DFT results

pyrite-type MgSe2 was studied in HSEsol, where its enthalpy of formation equals -0.99 eV atom⁻¹.